crystal, system, method, remark, "log10(k_rev/s⁻¹) at 300 °C, per site at unit coverages"
"Si3H8(ads) → SiH3SiHSiH3(ads) + H(ads) on NiSi2(111) (Si termination, Ni precoverage 15.6 nm⁻²)", periodic surface cell of 1.15 square nanometres, harmonic transition-state theory on rev-vdW-DF2, "this method missed its lab check on clean surfaces' barriers; the surface itself rearranges; an adsorbate has partly split; an adsorbed state may be short-lived; the barrier may be far too high, as the path may not begin at the reactant's lowest pose", 13.1